Computed values

[LDA] Hf₃S₅Se (Cm) (remark: doubtful: it includes the strain energy of another functional's geometry): formation energy = -1.63 eV per atom
[r²SCAN] Se₂Sn (Fdd2) (remark: doubtful: it includes the strain energy of another functional's geometry): formation energy = -0.38 eV per atom [expt.: Se2Sn (P-3m1): formation enthalpy -124.7 kJ/mol (298 K)]
[HSE06] NSc₂Sn (R3̄m) (remark: doubtful: it includes the strain energy of another functional's geometry): formation energy = -1.36 eV per atom
[SevenNet-l3i5 (machine-learned potential)] Co2Si (Pnma): formation energy = -0.50 eV per atom [expt.: formation enthalpy -27.6 kcal/mol, or -0.399 eV/atom (298 K, listed as formation energy)]
[rev-vdW-DF2] Al₃In₃Se₂Te₄ (Cm): formation energy = -0.39 eV per atom
[PET-MAD-S 1.6 (machine-learned potential)] Nb₄RhTi₄ (I4/mmm): formation energy = -0.22 eV per atom
[GGA-PBEsol] Ag₂Ba₂CaS₄ (C2/m): formation energy = -1.47 eV per atom
[PET-MAD-S 1.6 (machine-learned potential)] Al₅As₄P (Imm2): formation energy = -0.64 eV per atom
[GGA-PBEsol] Al₅Co₂NiPtRu (Amm2): formation energy = -0.69 eV per atom
[GGA-PBEsol] InRh₄Sn₆ (I4̄2m): formation energy = -0.42 eV per atom
[PET-OMAD-S+D3(BJ) (machine-learned potential)] AsCa₂MgSb (Cmc2₁): formation energy = -1.02 eV per atom
[BEEF-vdW] Cr₄Mo (I4/m) (remark: doubtful: it includes the strain energy of another functional's geometry): formation energy = 0.08 eV per atom
[vdW-DF3-opt1] CNbTa (Pmc2₁): formation energy = -0.61 eV per atom
[GGA-PBEsol] AlC₄CdGe₂Mo₈ (Imm2): formation energy = -0.14 eV per atom
[TM] Al₂PtYZn (I4mm) (remark: doubtful: it includes the strain energy of another functional's geometry): formation energy = -0.70 eV per atom
[vdW-DF] Al₂Co₅Cu₃ (Pm) (remark: doubtful: it includes the strain energy of another functional's geometry): formation energy = 0.11 eV per atom
[MACE-MPA-0 (machine-learned potential)] FeNS (Pmn2₁): formation energy = 0.10 eV per atom
[HSE06] N₂TeZr₂ (P6₃/mmc) (remark: doubtful: it includes the strain energy of another functional's geometry): formation energy = -1.58 eV per atom
[r²SCAN] IrO₈Ti₂W (Cmm2): formation energy = -2.44 eV per atom
[LDA] Al₃Ga₂InP₄Sb₂ (P1) (remark: doubtful: it includes the strain energy of another functional's geometry): formation energy = -0.31 eV per atom
[GGA-PBEsol] Al₂Au₆Ni₅Pd₃ (C2): formation energy = -0.22 eV per atom
[WC] CsPO2H2 (Pnma) (remark: doubtful: it includes the strain energy of another functional's geometry): formation energy = -1.35 eV per atom
[HSE06] HgMgSeTe₃Zn₂ (P1): formation energy = -0.68 eV per atom
[HSE06] Ga4AlN2As3 (R3m) (remark: doubtful: it includes the strain energy of another functional's geometry): formation energy = -0.23 eV per atom